Calculated properties

Ga_{Sc} (q = 0) in ScAuGa [P63/mmc] (relative to the pure elements, supercell of 36 atoms) was studied in r²SCAN+D3(BJ)-ATM (remark: doubtful), where its formation energy equals 2.4 eV.
Within r2SCAN, CsKTaBr4I2 [I-4m2] (remark: doubtful: the cell and its end members may not have kept one structure) is found to have an energy of mixing from Cs2TaBr4I2 and K2TaBr4I2 in the I4/mmm structure of 4.304 meV/atom.
Within PET-OMAD-S (machine-learned potential), Nb4VRu [Cmmm] is found to have a volume of 16 Å³ per atom.
Within PBEsol, Ag_{Pd} in MgPd2Au5 [Pbam] (1-in-8 replacement) is found to have a density of states within about 0.4 eV of the Fermi level of 0.276 states/eV per atom.
Cl_{O} (4-fold site) in RhPt2ZnO6 [Cmmm] (1-in-18 replacement) was studied in PBEsol+DMFT, where its largest lasting moment of a d shell in the paramagnet equals 0.130 μB and its largest instantaneous moment of a d shell equals 1.186 μB.
Within MACE-MPA-0 (machine-learned potential), Ni_{Cr} (q = 0) in CrNiP [P-62m] (relative to the pure elements, supercell of 27 atoms) is found to have a formation energy of 0.1 eV.
Fe3Ir (1 0 0) [Pmmn] (6.0-Å-thick slab) was studied in PBEsol (remark: doubtful), where its calculated band gap equals 0.0 eV.
Within PBEsol+D3(BJ), Sr2AuIn3 (0 1 0) [Cm] (7.3-Å-thick slab) (remark: doubtful: it includes the strain energy of another functional's geometry) is found to have a surface energy of 1.1 J/m².
Ba2SrAl2As4 (0 1 0) [C2/m] (6.2-Å-thick slab) was studied in r2SCAN, where its ionization potential equals 3.2 eV.
Within rev-vdW-DF2, InGaSe2 [C2/m] is found to have a calculated smallest direct gap of 0.374 eV.
I_{Te} (4-fold site) in V4AgTe8 [I-4m2] (1-in-16 replacement) was studied in PBEsol, where its density of states within about 0.4 eV of the Fermi level equals 0.561 states/eV per atom, its spin polarisation near the Fermi level equals 14.97 %, its net spin moment of the cell equals 12.65 μB and its largest spin moment on one atom equals 1.635 μB.
Zr_{Ac} in AcScO3 [Imma] (1-in-8 replacement) was studied in PBEsol, where its substitution energy equals 3.3 eV.
Within LDA, Zn3S2Se (10-10) [P31m] (11.5-Å-thick slab) (remark: doubtful: it includes the strain energy of another functional's geometry) is found to have a surface energy of 0.5 J/m².
Within DD-PBE0, Ca_{Ba} (q = 0) (site 1 of 2) in Ba3CaFe2O9 [P-3m1] (periodic cell with 30 atoms) is found to have a calculated widest gap near the Fermi level of 1.467 eV, a calculated gap between filled and empty levels of 1.467 eV, a net spin moment of the cell of 0.000 μB and a largest spin moment on one atom of 2.467 μB.
Within MACE-MPA-0 (machine-learned potential), the (100) surface of Fe2ZrSi2 [I4/mmm] (3.8 Å film) is found to have a surface energy of 2.2 J/m².
Within r2SCAN, ScZnSn (1 0 0) [Pnma] (13.3-Å-thick slab) is found to have a density of states within about 0.2 eV of the Fermi level of 0.504 states/eV per atom.
Within PBEsol, Zr6C5 (1 1 0) [C2/m] (4.7-Å-thick slab) is found to have a work function of 2.8 eV.
In2TiO3 (1 0 0) [Pnma] (6.0-Å-thick slab) was studied in vdW-DF-cx, where its electron affinity equals 2.5 eV.
Sc4Au2CuGa [R-3m] was studied in r2SCAN, where its formation energy equals -0.7 eV per atom.
Y4Ru2Ag [R-3m] was studied in vdW-DF3-opt2 (remark: doubtful: it includes the strain energy of another functional's geometry), where its formation energy equals -0.3 eV per atom.
Bi2OSF2 (1 1 0) [Pmc21] (10.3-Å-thick slab) was studied in PBEsol, where its ionization potential equals 6.6 eV.
Zr3Sn (1 1 1) [Pm-3m] (10.2-Å-thick slab) was studied in PBEsol, where its density of states within about 0.2 eV of the Fermi level equals 1.125 states/eV per atom.
Within PBEsol, YSc2Al3N6 [P2/m] is found to have a hole mass (harmonic mean over directions) of 0.298 m_e.
WSiO4 [I-4m2] was studied in RPA@r²SCAN (remark: doubtful: it includes the strain energy of another functional's geometry), where its energy of mixing from WO2 and SiO2 in the I41/amd structure equals 289.2 meV/atom.